{"compound": "Mg4Pd3Ag", "space_group": "R-3m, No. 166", "method": "r2SCAN", "reflection dip wavelength λ_dip [nm]": 460, "dip reflectivity R_dip [%]": 46}
{"compound": "Y3AuIn3Ge2", "space_group": "P-62m", "method": "r2SCAN", "reflection dip wavelength λ_dip [nm]": 670, "dip reflectivity R_dip [%]": 51}
{"compound": "rutile CrO2", "space_group": "P42/mnm", "method": "r2SCAN+U", "reflection dip wavelength λ_dip [nm]": 600, "dip reflectivity R_dip [%]": 10}
{"compound": "SrMg2In2", "space_group": "I4/mmm, No. 139", "method": "r2SCAN", "reflection dip wavelength λ_dip [nm]": 470, "dip reflectivity R_dip [%]": 41}